We ran r2SCAN-D4//ωB97X-D3(BJ) on the gas-phase ion-pair formation e⁻ + Mo(C2Me2)(CO)4 → Mo(C2Me2)(CO)3⁻ + CO⁺ + e⁻ (C2Me2: 2-butyne) (remark: not checked against measurements) and found that its thermochemical threshold energy at 0 K is 13.75 eV. When the gas-phase dissociative electron attachment e⁻ + WCpH2 → WCpH + H⁻ is calculated with CCSD(T)//ωB97X-D3(BJ) (remark: not checked against measurements; a ground state's spin is unsure), the thermochemical threshold energy at 0 K is 2.24 eV. When the appearance of H⁺ from gaseous TiH4 under electron impact (co-products: TiH3 + 2 e⁻) is calculated with CCSD(T)//ωB97X-D3(BJ) (remark: not checked against measurements), the thermochemical threshold energy at 0 K is 15.98 eV. We ran r2SCAN-D4//ωB97X-D3(BJ) on the gas-phase ion-pair formation e⁻ + Si(OMe)3(O2CH) → Si(OMe)2(O2CH)⁺ + OCH3⁻ + e⁻ (remark: not checked against measurements) and found that its thermochemical threshold energy at 0 K is 9.41 eV. We ran r2SCAN-D4//ωB97X-D3(BJ) on the gas-phase dissociative electron attachment e⁻ + MoCp(NH2)2 → MoCp(NH2)⁻ + NH2 (remark: not checked against measurements; a ground state's spin is unsure) and found that its thermochemical threshold energy at 0 K is 2.80 eV. When the dissociative (e,2e) reaction of gas-phase BeS yielding Be⁺ and atomic S is calculated with ωB97M-V//ωB97X-D3(BJ) (remark: not checked against measurements), the thermochemical threshold energy at 0 K is 12.34 eV. When the electron-induced heterolytic dissociation Ru(CO)4(N2) → Ru(CO)4⁻ + N2⁺ in the gas phase is calculated with ωB97M-V//ωB97X-D3(BJ) (remark: not checked against measurements; far from the other functionals), the thermochemical threshold energy at 0 K is 14.55 eV. When the gas-phase dissociative ionization e⁻ + SiMe2Br2 → SiMeBr2 + CH3⁺ + 2 e⁻ is calculated with B2GP-PLYP-D3(BJ)//ωB97X-D3(BJ) (remark: not checked against measurements), the thermochemical threshold energy at 0 K is 13.58 eV. We ran r2SCAN-D4//ωB97X-D3(BJ) on e + HfF4 → F + HfF3+ + 2e (dissociative ionization, gas phase) (remark: not checked against measurements) and found that its thermochemical threshold energy at 0 K is 14.95 eV. We ran r2SCAN-D4//ωB97X-D3(BJ) on the gas-phase dissociative electron attachment e⁻ + PhOMe → Ph⁻ + OCH3 (parent molecule: anisole) (remark: not checked against measurements) and found that its thermochemical threshold energy at 0 K is 3.13 eV. When the dissociation of an isolated SiOBr molecule into SiO and Br⁻ upon capture of a free electron is calculated with CCSD(T)//ωB97X-D3(BJ) (remark: not checked against measurements), the thermochemical threshold energy at 0 K is -2.15 eV. We ran CCSD(T)//ωB97X-D3(BJ) on the dissociation of an isolated SO2 molecule into SO and O⁻ upon capture of a free electron (remark: not checked against measurements) and found that its thermochemical threshold energy at 0 K is 4.12 eV. We ran r2SCAN-D4//ωB97X-D3(BJ) on the gas-phase dissociative electron attachment e⁻ + PClBr2 → PBr2 + Cl⁻ (remark: not checked against measurements) and found that its thermochemical threshold energy at 0 K is -0.40 eV. We ran CCSD(T)//ωB97X-D3(BJ) on the gas-phase dissociative ionization e⁻ + BH2(OEt) → BH2 + OEt⁺ (rearranged) + 2 e⁻ (remark: not checked against measurements) and found that its thermochemical threshold energy at 0 K is 12.34 eV. We ran ωB97M-V//ωB97X-D3(BJ) on the gas-phase dissociative ionization e⁻ + InH2(OSiMe3) → InH(OSiMe3)⁺ + H + 2 e⁻ (remark: not checked against measurements) and found that its thermochemical threshold energy at 0 K is 9.69 eV. When the gas-phase dissociative electron attachment e⁻ + TaEtCl → TaEt + Cl⁻ is calculated with ωB97M-V//ωB97X-D3(BJ) (remark: not checked against measurements; a ground state's spin is unsure), the thermochemical threshold energy at 0 K is 1.61 eV. When the gas-phase dissociative ionization e⁻ + ZrCl4(thf) → ZrCl3(thf)⁺ + Cl + 2 e⁻ (thf: tetrahydrofuran) is calculated with PBE0-D3(BJ)//ωB97X-D3(BJ) (remark: not checked against measurements), the thermochemical threshold energy at 0 K is 10.42 eV. We ran r2SCAN-D4//ωB97X-D3(BJ) on the gas-phase dissociative electron attachment e⁻ + PCl4 → PCl3 + Cl⁻ (remark: not checked against measurements) and found that its thermochemical threshold energy at 0 K is -2.34 eV. We ran r2SCAN-D4//ωB97X-D3(BJ) on the dissociation of an isolated C2H5Br molecule into C2H5 and Br⁻ upon capture of a free electron (parent molecule: bromoethane) (remark: not checked against measurements) and found that its thermochemical threshold energy at 0 K is -0.51 eV. When the gas-phase ion-pair formation e⁻ + Ir(hfac)(cod) → Ir(hfac)⁻ + cod⁺ + e⁻ (cod: 1,5-cyclooctadiene, hfac: hexafluoroacetylacetonato) is calculated with r2SCAN-D4//ωB97X-D3(BJ) (remark: not checked against measurements; the double hybrid and the other functionals disagree), the thermochemical threshold energy at 0 K is 11.66 eV. When the gas-phase dissociative electron attachment e⁻ + BCl(NMe2) → BCl⁻ + NMe2 is calculated with PBE0-D3(BJ)//ωB97X-D3(BJ) (remark: not checked against measurements), the thermochemical threshold energy at 0 K is 3.77 eV. We ran PBE0-D3(BJ)//ωB97X-D3(BJ) on the gas-phase dissociative electron attachment e⁻ + iPrNH2 → NHiPr⁻ + H (parent molecule: isopropylamine) (remark: not checked against measurements) and found that its thermochemical threshold energy at 0 K is 3.50 eV. We ran B2GP-PLYP-D3(BJ)//ωB97X-D3(BJ) on the gas-phase dissociative electron attachment e⁻ + Rh(EtCp)(C2H4)2 → Rh(C2H4)2⁻ + EtCp (remark: not checked against measurements) and found that its thermochemical threshold energy at 0 K is 2.56 eV. When ZnH⁻ formation through loss of neutral NH2 in DEA to gaseous ZnH(NH2) is calculated with B2GP-PLYP-D3(BJ)//ωB97X-D3(BJ) (remark: not checked against measurements), the thermochemical threshold energy at 0 K is 2.88 eV.